Calculated properties

Within r²SCAN, Sr3CdPtO6 (strontium cadmium platinum oxide) (R-3c) is found to have a r²SCAN bandgap excluding SOC of 2.68 eV.
K2AgTaS4 (potassium silver tantalum sulfide) (Fddd) was studied in r²SCAN, where its r²SCAN bandgap excluding SOC equals 2.75 eV.
Ba3Al2Bi4 (C2/c) was studied in r²SCAN, where its r²SCAN bandgap excluding SOC equals 0.66 eV.
Na3LuCl6 (sodium lutetium chloride) (R-3) was studied in r²SCAN, where its r²SCAN bandgap excluding SOC equals 6.24 eV.
Within r²SCAN, CsNaZnH4 (P21/m) is found to have a r²SCAN bandgap excluding SOC of 4.37 eV.
Within r²SCAN, Ca8N4S (F-43m) is found to have a r²SCAN bandgap excluding SOC of 1.01 eV.
Rb5Br4F (I4) was studied in r²SCAN, where its r²SCAN bandgap excluding SOC equals 4.90 eV.
Within r²SCAN, ZnAuF5 (zinc gold fluoride) (P-1) is found to have a r²SCAN bandgap excluding SOC of 2.14 eV.